[one-shot HSE06 on r2SCAN+rVV10 orbitals and geometries] unsupported 6-cation-layer Hf0.5Zr0.5O2 (101) slab cleaved from the tetragonal P42/nmc phase, indexed on a 3.6 × 3.6 × 5.2 Å cell, Hf and Zr in alternate planes, bare, doped with 1 La for Hf and 1 interstitial H per 45 Å² cell, dopants in the second cation layer (remark: not checked against measurements; the doped film is only metastable): solution energy (taking up hexagonal La2O3 and H2O and giving off monoclinic HfO2) = -0.235 eV per La
[r2SCAN on r2SCAN+rVV10 geometries] freestanding HfO2 membrane with (100) faces and 6 cation layers, derived from the polar oIII polymorph (Pca2_1), polar axis c, 1×2 cell, bare, doped with 1 La for Hf and 1 interstitial H per 51 Å² cell, dopants in the outermost cation layer (remark: not checked against measurements; the doped film is only metastable): solution energy (taking up hexagonal La2O3 and H2O and giving off monoclinic HfO2) = -2.113 eV per La, change on doping in the vacuum-level step (face near the dopants minus far face) = -1.12 eV